DFT results

According to ΔSCF with r2SCAN, the C_B(0,0) C_B(1,0) C_B(1,1) C_N(0,0) C_N(1,0) C_N(2,1) defect in hBN under (0, +1.4)% strain has a triplet excitation energy of 1.42 eV.